Simulation summary

Calculations on the reaction CH2NC* → CHNC* + H* on Ru(0001) with harmonic transition-state theory on rev-vdW-DF2 (remark: this method missed its lab check on barriers) yield a log₁₀ of the forward rate constant kf (s⁻¹) at 200 °C of 9.6, a log₁₀ of the forward rate constant kf (s⁻¹) at 300 °C of 10.1, a log₁₀ of the forward rate constant kf (s⁻¹) at 400 °C of 10.5 and a log10 of the reverse rate constant in s⁻¹ at 300 °C, per site at unit coverages of 8.2.

Calculations on the reaction Rh(EtCp)(chd)* + O* → Rh(cyclo[C(CHCH3)CHCHCHCH])(chd)* + OH* on Rh(111) (chd: 1,3-cyclohexadiene) with harmonic transition-state theory on RPBE//rev-vdW-DF2 yield a log10(kf/s⁻¹) at 200 °C, per site at unit coverages of 2.8, a log10(kf/s⁻¹) at 300 °C, per site at unit coverages of 4.6, a log10(kf/s⁻¹) at 400 °C, per site at unit coverages of 5.9 and a log10 of the reverse rate constant in s⁻¹ at 300 °C, per site at unit coverages of 0.6.

Calculations on CH2NC* → CHNC* + H* on Co/Si-terminated CoSi(100) with harmonic transition-state theory on RPBE//rev-vdW-DF2 yield a log₁₀ of the forward rate constant kf (s⁻¹) at 200 °C of 7.7, a log₁₀ of the forward rate constant kf (s⁻¹) at 300 °C of 8.5, a log₁₀ of the forward rate constant kf (s⁻¹) at 400 °C of 9.2 and a log10 of the reverse rate constant in s⁻¹ at 300 °C, per site at unit coverages of 11.6.

With harmonic transition-state theory on optB88-vdW//rev-vdW-DF2, we obtain for the dissociation of adsorbed SiHF into adsorbed SiF and H on Ir(111) (remark: the same calculation in rev-vdW-DF2 missed its lab check on barriers; the saddle is mainly another motion than the bond's breaking) a log₁₀ of the forward rate constant kf (s⁻¹) at 200 °C of 11.7, a log₁₀ of the forward rate constant kf (s⁻¹) at 300 °C of 11.8, a log₁₀ of the forward rate constant kf (s⁻¹) at 400 °C of 11.9 and a log10 of the reverse rate constant in s⁻¹ at 300 °C, per site at unit coverages of 5.1.